Calculated properties

## reaction H₃PO₃(g) → PO(OH)₂(g) + H(g), parent molecule: phosphonic acid
ωB97M-V//ωB97X-D3(BJ) results
remark: not checked against measurements
bond dissociation energy at 0 K: 3.93 eV

## bond scission in a free WCl₂(NH₂) molecule to form WCl₂ and NH₂
B2GP-PLYP-D3(BJ)//ωB97X-D3(BJ) results
remark: not checked against measurements; a ground state's spin is unsure
bond dissociation energy at 0 K: 4.34 eV